DFT results

| Formula | Case | Theory | Remark | Mean length of the bonds involved in the stretch [Å] | Bond-projected interatomic force constant in Cartesian coordinates [eV/Å²] |
|---|---|---|---|---|---|
| α-cristobalite SiO2(101) with 4.9 single silanols per nm² | band of the Si-O stretch of OH bonded to Hf and Si (one mode per cell) at the reacting site after the step O-Hf(OMe)3* + H2O → O-Hf(OH)(OMe)2* + MeOH (earlier: Hf(OMe)4 monomer binds at O-H and loses OMe as MeOH), 1.6 nm² cell | r2SCAN+rVV10 | the product may have lower forms | 1.666 | 20.3 |